DFT results

Within WC, a neutral native lanthanum interstitial (Laᵢ) in LaAu₁₀Ag₂ (#2) (26 atoms per supercell, pure elements as reference) (remark: doubtful: it includes the strain energy of another functional's geometry) is found to have a defect formation enthalpy ΔH_f of 1.55 eV. A neutral native tellurium interstitial (Teᵢ) in Ba₂Bi₂O₂Te₃ (#12) (27 atoms per supercell, pure elements as reference) was studied in r2SCAN+SOC (remark: doubtful: it includes the strain energy of another functional's geometry), where its defect formation enthalpy ΔH_f equals 2.06 eV. A neutral tin vacancy (VSn) in Au₃InSnBi (#146) (24 atoms per supercell, pure elements as reference) was studied in DFT (PBEsol), where its defect formation enthalpy ΔH_f equals 1.11 eV. Within MACE-MPA-0 (machine-learned potential), a neutral lithium vacancy (VLi) in Rb₂LiRhH₆ (#164) (60 atoms per supercell, pure elements as reference) is found to have a defect formation enthalpy ΔH_f of 2.06 eV. Within HSE06 hybrid DFT, a neutral boron vacancy (VB) (site 7 of 7) in B₇P₄AsSb₂ (#8) (42 atoms per supercell, pure elements as reference) (remark: doubtful: it includes the strain energy of another functional's geometry) is found to have a defect formation enthalpy ΔH_f of 2.34 eV. Within r2SCAN meta-GGA, a neutral nickel vacancy (VNi) (5-fold site) in HfNi₂Si₂ (#129) (40 atoms per supercell, pure elements as reference) is found to have a defect formation enthalpy ΔH_f of 2.10 eV. Within MACE-MPA-0 (machine-learned potential), a neutral Ga-on-Ti antisite (site 1 of 2) in Ti6GaSi (P-6m2) (24-atom cell, from the pure elements) is found to have a defect formation enthalpy ΔH_f of -0.08 eV. Within HSE06 hybrid DFT, a neutral C interstitial in Hf2AsP (R3m) (52-atom cell, from the pure elements) (remark: doubtful: it includes the strain energy of another functional's geometry) is found to have a defect formation enthalpy ΔH_f of 3.10 eV. Within optPBE-vdW, a neutral Fe vacancy (14-fold site) in Fe4CoAl (P4/mmm) (24-atom cell, from the pure elements) (remark: doubtful: it includes the strain energy of another functional's geometry) is found to have a defect formation enthalpy ΔH_f of 0.98 eV. A neutral Sc vacancy (site 5 of 5) in Sc12GaAl3 (P4/mmm) (32-atom cell, from the pure elements) was studied in DFT (PBEsol), where its defect formation enthalpy ΔH_f equals 1.72 eV. Within r2SCAN meta-GGA, a neutral germanium vacancy (VGe) in tetragonal GeP (#107) (Ge-rich case, periodic cell with 32 atoms) (remark: doubtful) is found to have a defect formation enthalpy ΔH_f of 1.19 eV. Within r2SCAN meta-GGA, a neutral zinc vacancy (VZn) (site 1 of 2) in MgCdZn₆Se₈ (#115) (32 atoms per supercell, pure elements as reference) is found to have a defect formation enthalpy ΔH_f of 3.82 eV. Within HSE06 hybrid DFT, neutral germanium on the antimony site (GeSb) in Sr₅Ge₂Sb (#69) (32 atoms per supercell, pure elements as reference) (remark: doubtful: it includes the strain energy of another functional's geometry) is found to have a defect formation enthalpy ΔH_f of 1.44 eV. A neutral Te-on-Cu antisite in CuCo2Te4 (I41/amd) (28-atom cell, from the pure elements) was studied in r2SCAN meta-GGA, where its defect formation enthalpy ΔH_f equals 2.74 eV. Within DFT (PBEsol), a neutral lead vacancy (VPb) (site 2 of 4) in Pb₇HgTe₈ (#47) (32 atoms per supercell, pure elements as reference) is found to have a defect formation enthalpy ΔH_f of 1.88 eV. Within HSE06 hybrid DFT, neutral indium on the magnesium site (InMg) (site 3 of 5) in Mg₁₄InBi (#123) (32 atoms per supercell, pure elements as reference) (remark: doubtful: it includes the strain energy of another functional's geometry) is found to have a defect formation enthalpy ΔH_f of 0.05 eV. Within HSE06 hybrid DFT, neutral gallium on the aluminum site (GaAl) in Ga₃AlAs₂Sb₂ (#35) (32 atoms per supercell, pure elements as reference) (remark: doubtful: it includes the strain energy of another functional's geometry) is found to have a defect formation enthalpy ΔH_f of 0.18 eV. Within DFT (PBEsol), neutral aluminum on the indium site (AlIn) (site 2 of 5) in In₇AlAs₈ (#25) (32 atoms per supercell, pure elements as reference) (remark: doubtful: it includes the strain energy of another functional's geometry) is found to have a defect formation enthalpy ΔH_f of -0.43 eV. Within PET-OMAD-S (machine-learned potential), a neutral hafnium vacancy (VHf) in YHfSb (#129) (24 atoms per supercell, pure elements as reference) is found to have a defect formation enthalpy ΔH_f of 1.41 eV. A neutral rhodium vacancy (VRh) in LaYRh₂Ge₄ (#12) (32 atoms per supercell, pure elements as reference) was studied in DFT (PBEsol), where its defect formation enthalpy ΔH_f equals 2.44 eV. Within r2SCAN+D4, a neutral gallium vacancy (VGa) (site 3 of 3) in InGa₆P₇ (#44) (28 atoms per supercell, pure elements as reference) (remark: doubtful: it includes the strain energy of another functional's geometry) is found to have a defect formation enthalpy ΔH_f of 4.87 eV. A neutral zinc vacancy (VZn) (next to 2 Ta and 10 Zn) in TaZn₇ (#225) (Ta-rich case, periodic cell with 32 atoms) was studied in SevenNet-l3i5 (machine-learned potential), where its defect formation enthalpy ΔH_f equals 0.13 eV. Within DFT (PBEsol), a neutral rubidium vacancy (VRb) in Rb₂NaRhBr₆ (#164) (30 atoms per supercell, pure elements as reference) is found to have a defect formation enthalpy ΔH_f of 4.14 eV. A neutral copper vacancy (VCu) in YPt₂Cu (#123) (32 atoms per supercell, pure elements as reference) was studied in HSE06 hybrid DFT (remark: doubtful: it includes the strain energy of another functional's geometry), where its defect formation enthalpy ΔH_f equals 0.89 eV. A neutral native barium interstitial (Baᵢ) in Ba₂YPdO₆ (#225) (40 atoms per supercell, pure elements as reference) was studied in vdW-DF2 (remark: doubtful: it includes the strain energy of another functional's geometry), where its defect formation enthalpy ΔH_f equals 5.06 eV. A neutral Se vacancy (site 8 of 9) in Hf3Zr2SSe9 (P3m1) (45-atom cell, from the pure elements) was studied in rVV10 (remark: doubtful), where its defect formation enthalpy ΔH_f equals 3.36 eV. A neutral cobalt vacancy (VCo) in Fe₆CoSi (#123) (32 atoms per supercell, pure elements as reference) was studied in r2SCAN+rVV10 (remark: doubtful: it includes the strain energy of another functional's geometry), where its defect formation enthalpy ΔH_f equals 2.63 eV. Within r2SCAN+rVV10, a neutral Pb interstitial in Pb4S2SeTe (C2) (32-atom cell, from the pure elements) is found to have a defect formation enthalpy ΔH_f of 2.06 eV. Within HSE06 hybrid DFT, a neutral O vacancy (site 2 of 3) in La2ScFeO6 (P-1) (30-atom cell, from the pure elements) (remark: not the ground state; doubtful: it includes the strain energy of another functional's geometry) is found to have a defect formation enthalpy ΔH_f of 5.21 eV. Within OFR2, a neutral carbon vacancy (VC) (next to 5 Hf and 1 Ta) in Hf₅Ta₂C₇ (#2) (28 atoms per supercell, pure elements as reference) (remark: doubtful: it includes the strain energy of another functional's geometry) is found to have a defect formation enthalpy ΔH_f of 1.68 eV. Within SevenNet-l3i5 (machine-learned potential), a neutral Rh-on-Ti antisite in TiRhCu2 (P4/mmm) (32-atom cell, from the pure elements) is found to have a defect formation enthalpy ΔH_f of 1.37 eV. Within SOGGA, neutral hydrogen at an interstitial site (Hᵢ) in Hf₃PtSe₈ (#12) (36 atoms per supercell, pure elements as reference) (remark: doubtful: it includes the strain energy of another functional's geometry) is found to have a defect formation enthalpy ΔH_f of 0.59 eV.